| Crystal | Space group | System | Theory | Surface energy γ [J m⁻²] |
|---|---|---|---|---|
| hollandite KRu4O8 | - | (110) face | r²SCAN | 1.1 |
| NbWMn4 | P6_3mc, hexagonal | (10-12) face | r²SCAN | 2.6 |